PBEsol+DMFT run on stannite-type Cu2MnGeSe4 finished: long-time d-shell moment in the paramagnet (maximum over sites) = 4.376 Bohr magnetons, maximum equal-time d-shell moment = 4.430 Bohr magnetons
PBEsol+DMFT run on Ni3CuS8 (R-3) finished: long-time d-shell moment in the paramagnet (maximum over sites) = 0.391 Bohr magnetons, maximum equal-time d-shell moment = 1.129 Bohr magnetons